Calculated properties

formula & space group & theory & result \\
\hline
Y3Zn2Al2Si4As & R3m & r2SCAN & bulk elastic modulus 82 GPa \\
RbInTe$_{2}$ & I4/mcm & HSE06 & net magnetization 0.00 μB per atom \\